Calculated properties

When ZrTiN in P4/nmm is calculated with PBEsol, the resistivity times mean free path, ρλ (along c) is 9.351 10⁻¹⁶ Ω m².
We ran r²SCAN on InBP2 in R-3m (remark: doubtful) and found that its resistivity times mean free path, ρλ (along c) is 6.981 10⁻¹⁶ Ω m².
We ran PBEsol on L12 TiPd3 (+1.6% uniaxial strain along [001]) and found that its resistivity times mean free path, ρλ (along c) is 31.73 10⁻¹⁶ Ω m², its energy relative to the unstrained cell is 2.164 meV/atom and its uniaxial stress, positive in tension is 3.104 GPa.
We ran PBEsol on AlB2-type HfB2 and found that its resistivity times mean free path, ρλ (along c) is 23.92 10⁻¹⁶ Ω m².